Simulation summary

| Crystal | Space group | System | Method | d_max from Cl to its first coordination shell [angstrom] | εzz (z normal to the (001) plane) [%] |
|---|---|---|---|---|---|
| BrCl₂Cu₂HgI | P1, triclinic | -0.8% biaxial strain parallel to (001) | HSE06 hybrid DFT | 2.350 | 1.050 |